Calculated properties

formula  symmetry  system  functional  theoretical band gap [eV]  experimental value
Sn2GeSi5  P3m1  -  r2SCAN  0.00  -
Cu2O  Pn-3m  -1.2% biaxial strain in the (001) plane  HSE03  1.81  unstrained Cu2O (cuprite, Pn-3m): band gap 2.17 eV
PdCu3InBi  P-6m2  -  LAK  0.00  -
Al2PAs  R3m  -2.4% biaxial strain in the (0001) plane  PBE  1.16  -